Computed values

Compound  System  Theory  Remark  Average high-frequency dielectric constant ε∞
polar orthorhombic (Pca21) HfO2 with Y on 6.25% of the cation sites and H on 3.12% of the anion sites  stress-free, one quasi-random Hf30Y2O62H2 cell  DFT (r2SCAN)  not checked against measurements  4.68
polar orthorhombic (Pca21) HfO2 with Li on 6.25% of the cation sites and compensating vacancies on 4.69% of the O sites  relaxed lattice parameters and positions (zero stress), one Hf30Li2O61 SQS, no configurational averaging  DFT (r2SCAN)  not checked against measurements; the cell is held, and may deform if free  4.52